DFT results

LaSc$_2$S$_4$I (#123), in the LaSc$_2$S$_4$Br lattice | PET-MAD-S 1.6 (machine-learned potential) | elastic stiffness c44: 0.57 GPa | ν$_{VRH}$: 0.428
BaRu$_2$Bi$_2$ (#139) | MACE-MPA-0 (machine-learned potential) | elastic stiffness c44: 33.73 GPa | ν$_{VRH}$: 0.290 | longitudinal wave velocity of the polycrystalline aggregate: 3.237 km s⁻¹ | transverse sound velocity v$_t$ of the polycrystalline aggregate: 1.759 km s⁻¹ | elastic Debye temperature θ$_D$: 198.5 K
Hf$_6$FeTeS (#174) | PET-OMat-S (machine-learned potential) | elastic stiffness c44: 71.21 GPa | ν$_{VRH}$: 0.304 | longitudinal wave velocity of the polycrystalline aggregate: 3.918 km s⁻¹ | transverse sound velocity v$_t$ of the polycrystalline aggregate: 2.080 km s⁻¹ | elastic Debye temperature θ$_D$: 258.2 K
alpha-cristobalite GeO$_2$ | RPBE | elastic stiffness c44: 39.12 GPa
Zn$_5$S$_4$Te (#119) | Stillinger-Weber (force field) | elastic stiffness c44: 23.88 GPa | ν$_{VRH}$: 0.363 | longitudinal wave velocity of the polycrystalline aggregate: 5.263 km s⁻¹ | transverse sound velocity v$_t$ of the polycrystalline aggregate: 2.443 km s⁻¹ | elastic Debye temperature θ$_D$: 293.8 K
Li$_2$SrHfGe$_2$ (#189) | PET-MAD-S 1.6+D3(BJ) (machine-learned potential) | elastic stiffness c44: 58.92 GPa | ν$_{VRH}$: 0.186 | longitudinal wave velocity of the polycrystalline aggregate: 4.463 km s⁻¹ | transverse sound velocity v$_t$ of the polycrystalline aggregate: 2.773 km s⁻¹ | elastic Debye temperature θ$_D$: 336.3 K
Ga$_4$TeSe$_3$ (#164), 17% unlike-species pairs, P-3m1 ordering | PET-OMAD-S+D3(BJ) (machine-learned potential) | elastic stiffness c44: 12.98 GPa | ν$_{VRH}$: 0.262
Cu$_4$Co$_3$Ni (#123) | MACE-MPA-0 (machine-learned potential) | elastic stiffness c44: 108.8 GPa
TaTe4 (P4/mcc) | r²SCAN (remark: doubtful: differences from other cells or methods may come from unequal k-meshes, smearings or other settings) | elastic stiffness c44: 14.36 GPa
face-centered cubic Ag | PBE | elastic stiffness c44: 43.98 GPa | ν$_{VRH}$: 0.359 | longitudinal wave velocity of the polycrystalline aggregate: 3.623 km s⁻¹ | transverse sound velocity v$_t$ of the polycrystalline aggregate: 1.700 km s⁻¹ | elastic Debye temperature θ$_D$: 218.2 K; vs experiment: C44 46 GPa (fcc, single crystal), Poisson's ratio 0.38 (bulk), longitudinal speed of sound 3650 m/s (298 K), transverse speed of sound 1600 m/s, Debye temperature 226 K (fcc, calorimetric, low-temperature limit)
bcc Ta | LDA | elastic stiffness c44: 75.59 GPa | ν$_{VRH}$: 0.354 | longitudinal wave velocity of the polycrystalline aggregate: 4.256 km s⁻¹ | transverse sound velocity v$_t$ of the polycrystalline aggregate: 2.021 km s⁻¹ | elastic Debye temperature θ$_D$: 261.5 K; vs experiment: C44 82.5 GPa (single crystal), Poisson's ratio 0.35 (annealed), longitudinal speed of sound 4.1 km/s (polycrystal, 293 K), transverse speed of sound 2.03 km/s, Debye temperature 245 K (bcc, calorimetric, approximate)
RuNi3Si8 (P4/mmm) | MACE-MPA-0 (machine-learned potential) | elastic stiffness c44: 58.77 GPa | ν$_{VRH}$: 0.387 | longitudinal wave velocity of the polycrystalline aggregate: 6.653 km s⁻¹ | transverse sound velocity v$_t$ of the polycrystalline aggregate: 2.853 km s⁻¹ | elastic Debye temperature θ$_D$: 399.5 K
Hf$_2$CN (#123) | PET-OMat-S (machine-learned potential) | elastic stiffness c44: 155.7 GPa
ScGaN2 (P4/mmm) | SevenNet-l3i5 (machine-learned potential) | elastic stiffness c44: 127.7 GPa
Pb2CdSe3 (P-3m1) | PET-MAD-S 1.6 (machine-learned potential) | elastic stiffness c44: 26.85 GPa | ν$_{VRH}$: 0.332 | longitudinal wave velocity of the polycrystalline aggregate: 3.225 km s⁻¹ | transverse sound velocity v$_t$ of the polycrystalline aggregate: 1.618 km s⁻¹ | elastic Debye temperature θ$_D$: 179.7 K
Sn$_5$C$_4$Ge (#160) | PET-MAD-S 1.6 (machine-learned potential) (remark: doubtful: it relaxed to a cell whose proportions differ from the given one's by over 8%) | elastic stiffness c44: 44.24 GPa